BP:Se (F-43m, [Se] = 2.7×10²¹ cm⁻³, 6.25% of the P sublattice), periodic array of neutral dopants, at the undoped r2SCAN lattice, no spin-orbit coupling
functional: HSE06 on r²SCAN geometries
remark: not checked against measurements
ε$_F$ − ε$_c$ for rigid undoped-host bands at matched electron concentration: 0.476 eV
DOS at the Fermi level in the rigid-band approximation (undoped host, same electron density): 9.5e+21 per eV per cm³

bare cobalt (0001) substrate, band of the bend of NH bonded to C and two Co (mixed with the bend of CH bonded to two C; C-C stretch of CH bonded to two C; the 2nd highest in wavenumber of 3 such; one mode per cell) at the reacting site after the step aniline → NHPh* + H* (aniline dissociates at a bond to H), 0.8 nm² cell
functional: r²SCAN+rVV10
remark: the product may have lower forms
relative contribution of the named vibration to the band: 23 %

amorphous Na2Si2O5, reaction Na-O + NH3 → Na-NH2 + H-O of one molecule with one Na-O bond, at one 2.28 Å bond picked as typical, with the attacked Na bonded to 5 O, and the leaving O to 1 Si and 3 Na at angles of 86°, 99° and 134° to the bond
functional: r²SCAN+rVV10
remark: not checked against measurements; a learned potential made the glass; other bonds change too; the search is unsure in glasses with a metal; includes a lasting rearrangement of the glass
pre-reactive complex energy relative to the separated reactants (free molecule and empty glass): 0.06 eV

AlI$_3$* → AlI$_2$* + I* step on Al-terminated Al$_3$Ti(110) at a N(CH$_3$)$_2$ precoverage of 3.6 nm⁻², 1.4 nm² cell
functional: harmonic transition-state theory on r²SCAN+rVV10//rev-vdW-DF2
remark: the same calculation in rev-vdW-DF2 missed its lab check on clean surfaces' barriers; the layer rearranges into a higher form than its reference, and a lower one may exist; the barrier may be too high, as the path starts above the reactants' lowest state; the saddle has no imaginary mode on a rigid slab; may be too fast, as any rise to the separated fragments isn't counted
decadic logarithm of the forward rate coefficient in s⁻¹ at 200 °C: -0.5
decadic logarithm of the forward rate coefficient in s⁻¹ at 300 °C: 1.7
decadic logarithm of the forward rate coefficient in s⁻¹ at 400 °C: 3.2

Nb_6 on clean Ta-terminated θ-TaN(0001), unreacted with the surface
functional: RPBE
remark: the same calculation in r2SCAN+rVV10 missed its lab check; a larger cell may hold a lower, longer shape
E$_{upright}$/heaped − E$_{flat}$: 0.20 eV

reaction Ni(Me-amd)2* → Ni(Me-amd)* + Me-amd* on Al/Ni-terminated NiAl(110) precovered with 4.9 CN per nm², 1.64 nm² cell, Me-amd: N,N'-dimethylacetamidinate
functional: r²SCAN+rVV10//rev-vdW-DF2
remark: the same calculation in rev-vdW-DF2 missed its lab check on clean surfaces' barriers; the saddle has no imaginary mode on a rigid slab; the barrier may be too low, as DFT didn't follow the whole path
forward activation barrier from the adsorbed reactant: 0.77 eV

Al$_2$MgO$_4$ spinel (Fd$\bar{3}$m), $\mathrm{Nb_{Mg}}$ defect
functional: r²SCAN with HSE06 band edges
remark: a charge may not be stable; the carriers may be the host's own; a further charge may be stable
lowest stable net charge: -2 e

non-crystalline InGaZnO$_4$, O atom (bonded to 2 Ga and 1 Zn; 3.98 Å from the defect) at an O vacancy holding one H (charge -1; as H on metal; the missing O was bonded to 2 In and 2 Zn; nearest metals Zn at 1.8 Å, Zn at 2.0 Å, In at 2.1 Å, In at 2.6 Å and Zn at 3.8 Å)
functional: r2SCAN
remark: not checked against measurements; a learned potential made the glass; it may ionize in a larger cell; metals trap two of the electrons, and in HSE06 such forms are almost never as stable as charge +1; without the cell's charged background, about 0.2 eV higher per unit of positive charge; with the core hole its sign may differ
O 1s binding energy shift in the initial-state approximation, relative to the O mean in the pristine film: 0.18 eV
initial-state O 1s core-level binding energy shift relative to the same atom in the defect-free structure: 0.08 eV

adsorbate-free Pt(111) surface, ordered monolayer of the sulfonic acid C4H10O3S (R-SO3H → RSO3* + ½ H2, R = butyl), 5 molecules per nm², 1 per cell
functional: optB88-vdW on rev-vdW-DF2 geometries
remark: not checked against measurements; noisy by about 0.05 eV
substrate work function before coating: 5.99 eV

bare TiN(100), one impact of a neutral 25 eV Xe atom, incident along the normal, aimed at a point 0.1 Å from the highest Ti atom, on a line that passes 0.10 Å from Ti 0.2 Å below the top and 0.10 Å from N 2.2 Å below the top, slab at 0 K, at the moment of the greatest force on the projectile
functional: r²SCAN+rVV10 on r²SCAN geometries
remark: not checked against measurements; one trajectory, not a mean
PE vs. resting slab + distant projectile: 9.67 eV

neutral aqueous hydrolysis of Si(SiH$_3$)$_3$-H (a molecular model of silicon) at the Si–H bond, no further explicit waters, etchant at 1 mol/L, direct path with no adduct
functional: B3LYP-D4/C-PCM
remark: this method missed its lab check
free energy difference at 25 °C between the two points that fix the ωB97M-V barrier (upper minus lower): 201.1 kJ/mol

isolated Bi adatom at a close-packed step edge of Ag(100)
functional: PBEsol
remark: the same calculation in r2SCAN+rVV10 missed its lab check on barriers
upper-terrace diffusion barrier (hopping): 0.700 eV
barrier to adatom hopping along the ascending step edge, on the lower terrace side: 0.329 eV
barrier for adatom descent by rolling over the step edge, from the upper-edge site: 1.138 eV
ES barrier for descent by hopping, E$_{saddle}$(step) − E$_{saddle}$(terrace): 0.408 eV
activation energy for step descent via the exchange mechanism, starting at the upper edge: 0.544 eV
ES barrier for descent by exchange, E$_{saddle}$(step) − E$_{saddle}$(terrace): -0.186 eV